Relaxed structures from a DFT study of Cu on Ga's site at the Ga core of the Frank partial of vacancy type in GaAs (F-43m)

They can include metastable forms and reference structures, such as a clean host or a free molecule. Learned potentials proposed many of the starting structures, and made any amorphous part.

The defect in the dipole's cell (As308CuGa307), relaxed in r2SCAN:
616
Lattice="21.3215 -21.2769 -1.8854 20.0624 21.2769 1.9412 0 0 16.0337" pbc="T T T"
Ga 26.289 -11.039 0.031
As 26.292 -8.583 0.037
Ga 28.543 -7.627 0.025
As 33.076 -7.446 0.024
Ga 7.868 -6.641 0.043
Ga 35.285 -6.256 0.044
As 7.917 -4.171 0.032
As 35.292 -3.731 0.047
Ga 10.28 -3.618 -0.031
Ga 3.36 -2.955 0.029
As 24.049 -2.102 0.041
Ga 29.522 -1.709 -0.001
Ga 26.307 -1.23 0.03
As 3.5 -0.47 0.042
As 37.714 -0.353 0.047
As 19.108 -18.342 0.09
Ga 21.495 -17.578 0.093
As 21.585 -15.116 0.072
Ga 23.942 -14.336 0.06
Ga 16.946 -14.102 0.077
As 23.97 -11.874 0.051
As 17.002 -11.638 0.07
Ga 19.347 -10.948 0.065
Ga 12.431 -10.405 0.077
As 19.379 -8.5 0.063
As 12.446 -7.95 0.089
Ga 21.7 -7.751 0.054
Ga 14.814 -7.391 0.06
As 21.707 -5.308 0.054
As 28.546 -5.226 0.051
As 14.845 -4.96 0.062
Ga 24.007 -4.533 0.051
Ga 17.191 -4.329 0.069
Ga 30.564 -3.851 0.096
Ga 37.652 -2.848 0.053
As 17.227 -1.91 0.098
Ga 19.537 -1.173 0.08
Ga 12.7 -0.594 0.097
Ga 14.959 2.114 0.216
As 12.604 1.737 0.874
Ga 9.475 7.572 1.779
As 7.362 6.188 1.936
As 14.098 7.651 1.918
As 9.533 10.034 1.868
As 16.313 11.024 1.946
Ga 11.687 11.335 1.902
Ga 27.462 -14.291 2.034
As 27.476 -11.789 2.04
Ga 29.693 -10.634 2.017
As 29.775 -8.175 2.037
Ga 25.15 -7.764 2.043
Ga 31.906 -6.798 2.047
As 25.152 -5.315 2.046
Ga 27.411 -4.388 2.035
As 4.508 -3.834 2.032
Ga 6.897 -3.166 2.034
As 27.714 -1.958 2.023
As 7.174 -0.652 2.023
As 34.073 -0.31 2.043
Ga 4.815 0.319 2.02
Ga 31.878 0.984 2.042
As 22.989 1.179 2.045
Ga 25.296 1.958 2.032
As 4.971 2.821 2.009
As 32.157 3.468 2.021
Ga 7.378 3.609 2.016
Ga 34.54 4.029 2.024
As 25.3 4.364 2.022
As 18.54 4.523 2.042
Ga 27.643 4.933 2.029
Ga 20.83 5.3 2.023
As 34.652 6.515 2.012
As 27.725 7.365 2.007
As 20.849 7.74 1.99
Ga 30.105 7.861 2.006
Ga 23.163 8.477 1.991
Ga 16.343 8.581 1.96
As 30.126 10.318 1.998
As 23.191 10.921 1.979
Ga 25.53 11.604 1.988
Ga 18.619 11.864 1.962
As 25.565 14.052 1.977
As 18.644 14.32 1.952
Ga 20.984 15.103 1.964
As 21.052 17.563 1.956
As 22.682 -18.406 2.102
Ga 17.94 -17.49 2.093
As 25.12 -15.147 2.067
As 18.064 -15.012 2.08
Ga 20.425 -14.276 2.077
As 20.48 -11.813 2.068
As 13.548 -11.337 2.07
Ga 22.816 -11.043 2.057
Ga 15.9 -10.717 2.074
As 22.841 -8.586 2.055
As 15.923 -8.267 2.075
As 8.96 -7.569 2.055
Ga 18.269 -7.622 2.068
Ga 11.309 -6.965 2.064
As 18.294 -5.186 2.073
As 11.324 -4.482 2.071
Ga 20.607 -4.452 2.062
As 31.923 -4.296 2.053
Ga 13.733 -4.115 2.068
Ga 34.073 -2.935 2.05
As 20.67 -2.016 2.071
As 13.696 -1.719 2.079
Ga 22.974 -1.249 2.057
Ga 16.071 -1.075 2.087
Ga 38.957 0.456 2.05
As 16.26 1.316 2.092
Ga 18.529 2.093 2.059
Ga 13.998 5.258 2.123
As 11.572 4.746 2.533
As 12.75 1.5 3.389
As 10.851 6.884 3.657
Ga 12.901 8.275 3.897
As 12.898 10.708 3.91
Ga 15.137 11.769 3.947
As 15.157 14.248 3.936
As 17.516 17.598 3.944
As 19.974 20.877 3.947
Ga 26.277 -11.039 4.045
As 26.285 -8.58 4.048
As 12.449 -7.939 4.045
Ga 28.519 -7.586 4.025
As 33.102 -7.501 4.03
As 28.512 -5.191 4.037
Ga 30.565 -3.876 4.036
As 35.308 -3.742 4.041
Ga 3.358 -2.959 4.028
Ga 29.513 -1.708 4.023
Ga 26.362 -1.238 4.037
As 3.504 -0.474 4
Ga 1.165 0.398 3.995
As 30.533 0.484 4.042
Ga 35.369 0.513 4.037
As 26.398 1.146 4.039
Ga 21.861 2.019 4.049
Ga 15.049 2.113 4.03
As 8.556 2.615 4.045
As 35.621 3.045 4.031
Ga 3.751 3.653 3.996
As 28.738 4.114 4.043
As 21.914 4.454 4.037
Ga 31.125 4.478 4.036
Ga 24.218 5.198 4.039
Ga 17.437 5.345 4.046
As 31.212 6.935 4.016
Ga 33.575 7.48 4.019
As 24.273 7.627 3.999
As 17.442 7.779 3.986
Ga 26.613 8.277 3.99
Ga 19.74 8.583 3.997
As 26.644 10.711 3.987
As 19.752 11.032 3.974
Ga 29.018 11.247 4
Ga 22.079 11.793 3.982
As 22.124 14.251 3.971
Ga 24.477 14.969 3.983
Ga 17.475 15.129 3.952
Ga 19.882 18.4 3.954
As 19.109 -18.343 4.101
Ga 21.496 -17.582 4.106
As 21.583 -15.119 4.085
Ga 23.939 -14.34 4.074
Ga 16.945 -14.106 4.082
As 23.963 -11.876 4.063
As 17.003 -11.641 4.075
Ga 19.348 -10.949 4.073
Ga 12.438 -10.394 4.06
As 19.381 -8.5 4.071
Ga 21.703 -7.753 4.061
Ga 14.813 -7.371 4.085
Ga 7.86 -6.637 4.059
Ga 35.29 -6.27 4.053
As 21.712 -5.309 4.063
As 14.838 -4.934 4.096
Ga 24.013 -4.541 4.053
Ga 17.189 -4.325 4.079
As 7.902 -4.164 4.063
Ga 37.657 -2.849 4.058
As 24.092 -2.108 4.058
As 17.234 -1.905 4.07
Ga 19.545 -1.166 4.061
Ga 12.704 -0.785 4.138
As 37.718 -0.354 4.052
Ga 8.248 0.112 4.148
As 19.561 1.265 4.092
As 15.173 4.507 4.087
Ga 10.27 -3.642 4.176
Ga 11.031 3.093 4.249
As 10.35 -1.222 4.817
Ga 28.614 1.821 4.791
Ga 9.564 7.318 5.786
As 9.606 9.863 5.83
As 7.35 6.145 5.901
As 13.994 7.529 5.938
Ga 11.697 11.287 5.918
Ga 27.496 -14.31 6.047
As 27.491 -11.804 6.036
Ga 29.721 -10.676 5.953
As 29.785 -8.201 5.995
Ga 31.913 -6.815 6.014
Ga 27.41 -4.374 6.034
As 31.953 -4.321 5.992
As 4.472 -3.849 6.041
Ga 34.098 -2.953 6.04
As 27.724 -1.946 6.037
As 34.133 -0.34 6.044
Ga 4.667 0.339 6.03
Ga 31.941 0.873 6.035
As 22.941 1.169 6.05
Ga 25.217 1.922 6.024
As 4.954 2.821 5.999
As 32.157 3.411 6.026
Ga 7.378 3.599 6.018
Ga 34.527 4.022 6.032
As 25.34 4.348 6.022
Ga 27.672 5.057 6.024
Ga 20.813 5.289 6.046
As 34.651 6.509 6.025
As 27.712 7.455 6.012
As 20.861 7.732 5.999
Ga 30.108 7.879 6.015
Ga 16.253 8.516 5.98
Ga 23.173 8.477 6.006
As 30.134 10.333 6.007
As 23.192 10.92 5.99
As 16.285 10.98 5.96
Ga 25.535 11.585 5.997
Ga 18.595 11.842 5.974
As 25.564 14.039 5.99
As 18.631 14.305 5.962
Ga 20.974 15.095 5.971
As 21.048 17.558 5.961
As 22.693 -18.404 6.114
Ga 17.936 -17.489 6.101
As 25.138 -15.147 6.075
As 18.061 -15.01 6.089
Ga 20.421 -14.275 6.086
As 20.479 -11.812 6.077
As 13.538 -11.319 6.078
Ga 22.813 -11.039 6.067
Ga 15.898 -10.73 6.08
As 22.841 -8.582 6.065
As 15.925 -8.286 6.077
Ga 25.148 -7.756 6.05
As 8.974 -7.574 6.06
Ga 18.269 -7.627 6.076
Ga 11.359 -7.092 6.077
As 25.154 -5.308 6.057
As 18.292 -5.193 6.079
As 11.411 -4.664 6.084
Ga 20.606 -4.458 6.07
Ga 13.746 -4.01 6.102
Ga 6.839 -3.167 6.064
As 20.646 -2.024 6.068
As 13.852 -1.565 6.145
Ga 22.955 -1.258 6.059
Ga 16.201 -1.033 6.092
As 6.924 -0.636 6.084
Ga 38.963 0.454 6.06
As 16.063 1.37 6.137
Ga 18.398 2.108 6.086
As 18.511 4.535 6.072
Ga 13.9 5.079 6.073
As 12.11 3.437 6.383
As 10.38 -1.187 7.343
Ga 28.615 1.813 7.263
As 10.708 6.862 7.846
Ga 30.599 -3.862 7.937
Ga 12.833 8.2 7.94
As 12.878 10.663 7.94
Ga 26.289 -11.034 8.043
As 26.293 -8.576 8.048
Ga 28.541 -7.613 8.004
As 33.077 -7.447 8.049
As 28.553 -5.208 8.009
As 7.917 -4.171 8.048
Ga 10.28 -3.618 7.986
Ga 3.359 -2.955 8.047
Ga 29.582 -1.726 8.037
Ga 26.308 -1.205 8.017
Ga 8.333 0.207 7.964
Ga 1.164 0.4 8.035
As 30.537 0.483 8.013
As 26.393 1.167 8.011
As 8.587 2.822 8.046
As 35.617 3.043 8.036
Ga 3.771 3.654 8.005
As 28.737 4.11 8.007
As 21.928 4.444 8.044
Ga 31.124 4.469 8.02
Ga 24.233 5.179 8.022
As 31.212 6.93 8.018
Ga 33.571 7.492 8.024
As 24.274 7.613 8.015
As 17.45 7.779 7.981
Ga 26.612 8.272 8.032
Ga 19.745 8.582 7.992
As 26.641 10.705 8.011
As 19.752 11.03 7.979
Ga 29.013 11.246 8.009
Ga 15.115 11.756 7.958
Ga 22.077 11.791 7.99
As 15.148 14.243 7.953
As 22.114 14.246 7.979
Ga 24.463 14.958 7.987
Ga 17.47 15.128 7.963
As 17.514 17.6 7.955
Ga 19.886 18.403 7.965
As 19.998 20.881 7.957
As 19.108 -18.341 8.107
Ga 21.495 -17.577 8.11
As 21.585 -15.115 8.089
Ga 23.942 -14.334 8.076
Ga 16.944 -14.105 8.092
As 23.972 -11.871 8.066
As 17.002 -11.639 8.087
Ga 19.348 -10.948 8.082
Ga 12.432 -10.404 8.094
As 19.381 -8.498 8.08
As 12.447 -7.949 8.106
Ga 21.702 -7.748 8.07
Ga 14.815 -7.39 8.076
Ga 7.867 -6.641 8.06
Ga 35.284 -6.255 8.07
As 21.713 -5.305 8.075
As 14.848 -4.958 8.079
Ga 24.013 -4.528 8.059
Ga 17.193 -4.327 8.086
As 35.291 -3.729 8.066
Ga 37.65 -2.848 8.07
As 24.061 -2.096 8.066
As 17.242 -1.909 8.108
Ga 19.557 -1.175 8.094
Ga 12.7 -0.594 8.113
As 3.499 -0.47 8.059
As 37.711 -0.353 8.067
Ga 35.357 0.515 8.059
As 19.58 1.256 8.06
Ga 21.883 2.008 8.071
As 15.114 4.522 8.117
Ga 17.391 5.348 8.081
Ga 14.96 2.118 8.235
Ga 10.733 4.354 8.164
As 12.604 1.738 8.889
As 27.828 -1.965 9.8
Ga 9.474 7.572 9.805
As 14.097 7.654 9.942
As 9.534 10.034 9.895
Ga 11.687 11.335 9.934
Ga 29.684 -10.616 10.034
As 29.752 -8.142 10.043
Ga 27.423 -4.366 9.984
As 31.905 -4.214 10
As 4.509 -3.835 10.049
As 7.174 -0.652 10.04
Ga 4.815 0.319 10.038
As 4.971 2.821 10.027
As 32.147 3.45 10.043
Ga 7.378 3.608 10.035
Ga 34.532 4.018 10.038
As 25.308 4.334 10.045
Ga 27.644 4.924 10.022
Ga 20.831 5.299 10.044
As 7.361 6.187 9.956
As 34.649 6.509 10.028
As 27.728 7.358 10.019
As 20.849 7.74 10.009
Ga 30.107 7.862 10.022
Ga 23.164 8.475 10.013
Ga 16.342 8.582 9.98
As 30.126 10.32 10.014
As 23.191 10.92 9.998
As 16.312 11.025 9.966
Ga 25.53 11.603 10.005
Ga 18.618 11.865 9.98
As 25.565 14.051 9.994
As 18.642 14.321 9.971
Ga 20.983 15.104 9.982
As 21.051 17.564 9.975
As 22.682 -18.404 10.118
Ga 17.94 -17.489 10.11
As 25.12 -15.143 10.083
As 18.064 -15.011 10.097
Ga 20.426 -14.273 10.094
Ga 27.461 -14.285 10.052
As 20.483 -11.81 10.085
As 27.474 -11.78 10.056
As 13.554 -11.331 10.087
Ga 22.82 -11.035 10.072
Ga 15.904 -10.713 10.09
As 22.848 -8.577 10.071
As 15.925 -8.264 10.092
Ga 25.155 -7.74 10.052
As 8.96 -7.569 10.071
Ga 18.271 -7.62 10.085
Ga 11.31 -6.965 10.081
Ga 31.883 -6.786 10.05
As 25.157 -5.287 10.069
As 18.296 -5.186 10.09
As 11.325 -4.481 10.087
Ga 20.61 -4.45 10.083
Ga 13.733 -4.115 10.084
Ga 6.897 -3.166 10.05
Ga 34.095 -2.891 10.068
As 20.684 -2.016 10.084
As 13.701 -1.719 10.092
Ga 22.998 -1.264 10.122
Ga 16.078 -1.076 10.098
As 34.053 -0.29 10.061
Ga 38.954 0.457 10.067
Ga 31.807 0.961 10.055
As 23.013 1.166 10.076
As 16.262 1.316 10.11
Ga 25.334 1.916 10.062
Ga 18.532 2.09 10.083
As 18.542 4.521 10.061
Ga 13.998 5.26 10.145
As 11.573 4.745 10.555
As 12.748 1.499 11.403
As 10.852 6.885 11.679
Ga 28.355 -0.849 11.916
Ga 12.901 8.278 11.923
As 12.897 10.713 11.941
Ga 28.517 -7.541 12.039
Ga 3.359 -2.958 12.044
As 3.504 -0.474 12.017
Ga 1.166 0.399 12.012
Ga 35.361 0.521 12.049
Ga 15.047 2.11 12.045
As 35.619 3.047 12.048
Ga 3.751 3.655 12.012
Ga 31.15 4.498 12.049
As 31.227 6.951 12.033
Ga 33.587 7.488 12.036
As 24.277 7.615 12.016
As 17.444 7.778 12.003
Ga 26.614 8.272 12.003
Ga 19.74 8.584 12.014
As 26.645 10.707 12.002
As 19.753 11.033 11.991
Ga 29.018 11.248 12.016
Ga 15.137 11.771 11.968
Ga 22.08 11.795 11.999
As 15.155 14.25 11.959
As 22.125 14.252 11.988
Ga 24.478 14.968 11.999
Ga 17.475 15.13 11.972
As 17.512 17.599 11.962
Ga 19.88 18.401 11.973
As 19.972 20.878 11.965
As 19.11 -18.341 12.118
Ga 21.498 -17.579 12.123
As 21.585 -15.114 12.101
Ga 23.941 -14.333 12.091
Ga 16.941 -14.113 12.1
As 23.967 -11.865 12.08
As 16.999 -11.647 12.092
Ga 19.345 -10.954 12.089
Ga 26.281 -11.021 12.061
Ga 12.439 -10.392 12.077
As 26.286 -8.552 12.063
As 19.378 -8.506 12.087
As 12.449 -7.938 12.062
Ga 21.699 -7.757 12.078
As 33.077 -7.457 12.054
Ga 14.813 -7.37 12.102
Ga 7.861 -6.637 12.075
Ga 35.284 -6.26 12.071
As 21.711 -5.319 12.08
As 28.469 -5.097 12.055
As 14.837 -4.934 12.112
Ga 23.997 -4.505 12.08
Ga 17.188 -4.325 12.095
As 7.902 -4.164 12.079
Ga 30.683 -4.16 12.05
As 35.298 -3.732 12.062
Ga 37.655 -2.846 12.078
As 24.114 -2.108 12.098
As 17.234 -1.906 12.084
Ga 19.547 -1.172 12.074
As 37.711 -0.351 12.07
As 30.503 0.334 12.074
As 26.488 1.109 12.057
As 19.573 1.26 12.11
Ga 21.878 2.012 12.072
As 8.556 2.614 12.062
As 28.765 4.174 12.052
As 21.92 4.448 12.054
As 15.175 4.503 12.104
Ga 24.228 5.182 12.056
Ga 17.437 5.344 12.063
Ga 10.27 -3.642 12.193
Ga 12.707 -0.787 12.152
Ga 8.248 0.112 12.165
Ga 11.03 3.091 12.268
Cu 26.108 -1.128 12.626
As 10.351 -1.222 12.833
Ga 28.687 1.92 12.845
Ga 9.561 7.328 13.802
As 9.6 9.882 13.847
As 7.35 6.15 13.917
Ga 11.688 11.313 13.939
Ga 29.713 -10.66 13.967
As 29.763 -8.171 14.017
Ga 22.923 -1.294 14.042
Ga 4.668 0.34 14.046
Ga 25.26 1.876 14.048
As 4.954 2.823 14.016
As 32.139 3.385 14.037
Ga 7.378 3.601 14.034
As 25.351 4.318 14.035
Ga 27.672 5.064 14.048
As 34.645 6.499 14.042
As 13.999 7.524 13.954
As 27.713 7.46 14.03
As 20.862 7.732 14.014
Ga 30.11 7.882 14.032
Ga 16.255 8.514 13.996
Ga 23.174 8.477 14.017
As 30.134 10.335 14.024
As 23.193 10.919 14.004
As 16.289 10.978 13.977
Ga 25.536 11.583 14.012
Ga 18.598 11.842 13.99
As 25.565 14.037 14.006
As 18.634 14.305 13.978
Ga 20.976 15.096 13.988
As 21.049 17.559 13.978
As 22.694 -18.403 14.131
Ga 17.937 -17.489 14.118
As 25.138 -15.144 14.091
As 18.061 -15.01 14.107
Ga 20.421 -14.275 14.103
Ga 27.495 -14.306 14.063
As 20.479 -11.812 14.095
As 27.488 -11.796 14.051
As 13.537 -11.319 14.094
Ga 22.813 -11.039 14.086
Ga 15.897 -10.732 14.096
As 22.84 -8.583 14.083
As 15.922 -8.288 14.094
Ga 25.146 -7.755 14.077
As 8.974 -7.574 14.078
Ga 18.265 -7.63 14.092
Ga 11.359 -7.092 14.094
Ga 31.882 -6.788 14.053
As 25.143 -5.309 14.075
As 18.286 -5.198 14.096
As 11.411 -4.664 14.101
Ga 20.598 -4.462 14.081
Ga 27.4 -4.396 14.129
As 31.908 -4.215 14.1
Ga 13.745 -4.011 14.118
As 4.473 -3.85 14.057
Ga 6.839 -3.167 14.08
Ga 34.115 -2.914 14.063
As 20.614 -2.03 14.1
Ga 16.2 -1.035 14.107
As 6.924 -0.636 14.1
As 34.125 -0.325 14.064
Ga 38.964 0.456 14.075
Ga 31.893 0.829 14.085
As 22.966 1.144 14.061
Ga 18.396 2.105 14.095
Ga 34.515 4.006 14.051
As 18.513 4.532 14.086
Ga 13.902 5.074 14.089
Ga 20.814 5.289 14.058
As 27.759 -2 14.193
As 13.851 -1.566 14.161
As 16.061 1.368 14.151
As 12.111 3.432 14.4
Ga 28.624 1.837 15.32
As 10.381 -1.187 15.359
As 10.709 6.863 15.856
Ga 12.834 8.2 15.949
As 12.879 10.665 15.946
Ga 8.334 0.207 15.98
Ga 3.772 3.655 16.021
As 28.735 4.134 16.041
Ga 31.125 4.471 16.032
Ga 24.233 5.18 16.022
As 31.213 6.932 16.033
Ga 33.572 7.492 16.04
As 24.274 7.613 16.025
As 17.452 7.778 15.996
Ga 19.746 8.581 16.007
As 26.64 10.706 16.029
As 19.754 11.029 15.995
Ga 29.013 11.247 16.026
Ga 15.117 11.756 15.971
Ga 22.079 11.791 16.004
As 15.149 14.244 15.964
As 22.116 14.246 15.995
Ga 24.465 14.957 16.003
Ga 17.472 15.128 15.977
As 17.514 17.6 15.971
Ga 19.887 18.404 15.981
As 19.998 20.882 15.972
Ga 1.165 0.401 16.051
As 30.52 0.484 16.086
Ga 35.363 0.516 16.083
As 26.409 1.15 16.062
As 19.577 1.257 16.069
Ga 21.882 2.008 16.059
As 8.587 2.822 16.061
As 35.618 3.043 16.056
As 21.927 4.444 16.055
As 15.116 4.518 16.132
Ga 17.392 5.347 16.094
Ga 26.611 8.274 16.05
Ga 10.732 4.353 16.175
